gas-phase ion-pair formation e⁻ + Zr(MeCp)Me → Zr(MeCp)⁺ + CH3⁻ + e⁻ by r2SCAN-D4//ωB97X-D3(BJ) (remark: not checked against measurements) => thermodynamic threshold energy at 0 K 8.35 eV
the gas-phase dissociative electron attachment e⁻ + Mo(iPrCp)2H2 → Mo(iPrCp)2H + H⁻ by PBE0-D3(BJ)//ωB97X-D3(BJ) (remark: not checked against measurements) => thermodynamic threshold energy at 0 K 2.12 eV
dissociative electron ionisation of isolated GeCl4(NH3) (products: GeCl4, NH3⁺, 2 e⁻) by B2GP-PLYP-D3(BJ)//ωB97X-D3(BJ) (remark: not checked against measurements) => thermodynamic threshold energy at 0 K 10.18 eV
gas-phase EI fragmentation pathway FeCl2(CO) + e⁻ → [FeCl2]⁺ + CO + 2e⁻ by CCSD(T)//ωB97X-D3(BJ) (remark: not checked against measurements) => thermodynamic threshold energy at 0 K 10.62 eV
the gas-phase dissociative ionization e⁻ + ZnMe(StBu) → ZnMe⁺ + StBu + 2 e⁻ by ωB97M-V//ωB97X-D3(BJ) (remark: not checked against measurements) => thermodynamic threshold energy at 0 K 10.75 eV
the gas-phase ion-pair formation e⁻ + SiH(OEt)2 → Si(OEt)2⁺ + H⁻ + e⁻ by ωB97M-V//ωB97X-D3(BJ) (remark: not checked against measurements) => thermodynamic threshold energy at 0 K 9.17 eV
gas-phase dissociative electron attachment e⁻ + BCl2(SMe) → BCl(SMe) + Cl⁻ by ωB97M-V//ωB97X-D3(BJ) (remark: not checked against measurements) => thermodynamic threshold energy at 0 K 1.56 eV
gas-phase EI fragmentation pathway GeF3(OH) + e⁻ → [GeF3]⁺ + OH + 2e⁻ by B2GP-PLYP-D3(BJ)//ωB97X-D3(BJ) (remark: not checked against measurements) => thermodynamic threshold energy at 0 K 14.50 eV
gas-phase dissociative electron attachment e⁻ + Hf(MeCp)Me → Hf(MeCp) + CH3⁻ by PBE0-D3(BJ)//ωB97X-D3(BJ) (remark: not checked against measurements) => thermodynamic threshold energy at 0 K 3.13 eV
gas-phase dissociative electron attachment e⁻ + AlMe2(NEt2) → AlMe2 + NEt2⁻ by B2GP-PLYP-D3(BJ)//ωB97X-D3(BJ) (remark: not checked against measurements) => thermodynamic threshold energy at 0 K 3.37 eV
the gas-phase ion-pair formation e⁻ + Mo(MeCp)(CO)2(NO) → Mo(CO)2(NO)⁺ + MeCp⁻ + e⁻ by B2GP-PLYP-D3(BJ)//ωB97X-D3(BJ) (remark: not checked against measurements) => thermodynamic threshold energy at 0 K 10.42 eV
gas-phase dissociative electron attachment e⁻ + CuH(dmap) → Cu(dmap) + H⁻, dmap: 1-dimethylamino-2-propoxo by B2GP-PLYP-D3(BJ)//ωB97X-D3(BJ) (remark: not checked against measurements) => thermodynamic threshold energy at 0 K 1.14 eV
the gas-phase ion-pair formation e⁻ + AlH2F → AlHF⁺ + H⁻ + e⁻ by ωB97M-V//ωB97X-D3(BJ) (remark: not checked against measurements) => thermodynamic threshold energy at 0 K 10.50 eV
H⁻ production by DEA to gas-phase HOCH2CH2OH with HOCHCH2OH as the neutral fragment, parent molecule: ethylene glycol by CCSD(T)//ωB97X-D3(BJ) (remark: not checked against measurements) => thermodynamic threshold energy at 0 K 3.29 eV
electron-attachment-induced NH2 loss from gas-phase SiCl2(NH2) giving SiCl2⁻ by CCSD(T)//ωB97X-D3(BJ) (remark: not checked against measurements) => thermodynamic threshold energy at 0 K 1.56 eV
the gas-phase ion-pair formation e⁻ + VOCl → VO⁺ + Cl⁻ + e⁻ by B2GP-PLYP-D3(BJ)//ωB97X-D3(BJ) (remark: not checked against measurements) => thermodynamic threshold energy at 0 K 8.15 eV